GGA-PBEsol gives the (11-20) ZrTiTc surface (space group P3m1) a work function φ of 4.12 eV. HSE gives Sr2CaO3 (space group C2/m) a computed E_gap of 4.89 eV. r²SCAN gives ThTiN2 (space group Cmcm) a calculated density of 8.61 g/cm³, an energy above the convex hull of competing phases of 214 meV/atom, a cohesive energy Ec of 6.67 eV per atom and a density of states at the Fermi level of 0.39 per eV per atom. r²SCAN+rVV10 gives Cd2InAsTe2 (space group Pmn21) a mean atomic volume of 32.3 Å³/atom.